Computed values

Calculations on Co2Hf3Si4 (C2/m) with r2SCAN meta-GGA yield a mean distance from Co to its 4 nearest neighbours of 2.256 Å.

With PET-OMat-S (machine-learned potential), we obtain for a neutral Vac_Ti center (5-fold site) in Ti10Ge3Si3 (P-62m) (32-atom supercell, referenced to the pure elements) a formation energy of 3.09 eV.

Calculations on the (10-10) surface of Y3RuAl3Sn2 (P-62m) (slab thickness = 18.6 Å) with vdW-DF2 (remark: doubtful: it includes the strain energy of another functional's geometry) yield a surface energy of 0.90 J/m2.

Calculations on the (100) surface of MnNi2Zn (I4/mmm) (7.5 Å film) with WC yield a density of states within about 0.2 eV of the Fermi level of 0.510 states/eV per atom, a spin polarisation near the Fermi level of -22.20 % and a largest spin moment on one atom of 4.004 μB.

Calculations on MgSc5Ir4 (P4/mmm) with DFT (PBEsol) yield a lowest optical phonon at the zone centre (negative if imaginary) of 42.10 cm⁻¹.

With HSE06 hybrid DFT, we obtain for a Si_Ge center in K2Cu2GeS4 (P2/c) (1/4 substitution) (remark: doubtful: it includes the strain energy of another functional's geometry) a substitution energy of -1.07 eV.

Calculations on Mg2Al2Se5 (P-3m1) with HSE06+D3 yield a volume of 23.1 Å³/atom.

With DFT (PBEsol), we obtain for NiCu2Si (Fmmm) a density of states within about 0.4 eV of the Fermi level of 0.364 states/eV per atom.

Calculations on the (110) surface of TiPtAu (I4mm) (slab thickness = 4.7 Å) with r²SCAN+SOC (remark: doubtful: it includes the strain energy of another functional's geometry) yield a surface energy of 1.51 J/m2.

Calculations on a neutral Rb_i center in Rb2Mn3Se4 (Ibam) (36 atoms per supercell) with r2SCAN meta-GGA (remark: not the ground state) yield a largest shift of a host atom of 0.779 Å.

Calculations on ThCuAsO (P4/nmm) with DFT (PBEsol) yield a lowest optical phonon at the zone centre (negative if imaginary) of 78.05 cm⁻¹.

Calculations on Sc3Cu3SiGe2 (P-62m) with DFT-LDA (remark: doubtful: it includes the strain energy of another functional's geometry) yield a formation energy of -0.72 eV/atom.

Calculations on the (100) surface of UFe4Sn2 (P42/mnm) (slab thickness = 7.1 Å) with DFT (PBEsol) yield a mean distance to the nearest neighbour of 2.247 Å, a distance between the film's outermost nuclei of 7.201 Å and a shortest distance between two atoms of 2.031 Å.

With DFT (PBEsol), we obtain for the (110) surface of Ta4WMo (P4/mmm) (slab thickness = 4.5 Å) a surface energy of 2.92 J/m2.

With HSE06 hybrid DFT, we obtain for the (110) surface of CoNi4Cu5 (C2/m) (slab thickness = 10.1 Å) a net magnetic moment of 0.53 μB/atom.

Calculations on the (101) surface of V5Cr4Ni (P4/mmm) (slab thickness = 8.5 Å) with HISS (remark: doubtful: it includes the strain energy of another functional's geometry) yield a surface energy of 3.12 J/m2.

With HSE06 hybrid DFT, we obtain for MgZn2HgSeTe3 (Pm) (remark: doubtful) a hole mass (harmonic mean over directions) of 0.436 m_e.

With r²SCAN+rVV10, we obtain for LaLuCr2CSi2 (Cmcm) a density of states within about 0.4 eV of the Fermi level of 0.688 states/eV per atom and an energy of mixing from La2Cr2CSi2 and Lu2Cr2CSi2 in the I4/mmm structure of 29.76 meV/atom.

With DFT (PBEsol), we obtain for Mg2Hg2STe3 (Cm) a calculated band gap of 0.00 eV.

Calculations on a Zn_Si center (site 2 of 3) in La2VPt3Si4 (P-4m2) (1/16 substitution) with DFT (PBEsol) (remark: doubtful) yield a net spin moment of the cell of 4.492 μB.

Calculations on BaSrPd2Te2 (Pc) with r2SCAN meta-GGA yield a volume of 28.5 Å³/atom.

Calculations on Ruddlesden-Popper Sr2HfO4 (I4/mmm) with SevenNet-0 (machine-learned potential) yield a volume of 15.5 Å³/atom.

Calculations on La5Sn2Ge (Pbam) with r2SCAN meta-GGA yield a lattice constant a of 8.663 Å, a lattice constant b of 12.97 Å, a lattice constant c of 4.765 Å, a density of 6.232 g/cm³, a mean distance to the nearest neighbour of 3.151 Å and a shortest distance between two atoms of 3.014 Å.

With r2SCAN meta-GGA, we obtain for Pd5Zn (C2/m) a lattice constant a of 4.766 Å, a lattice constant b of 8.243 Å, a lattice constant c of 4.759 Å, a density of 11.29 g/cm³, a mean distance to the nearest neighbour of 2.726 Å and a mean distance from Zn to its 12 nearest neighbours of 2.743 Å.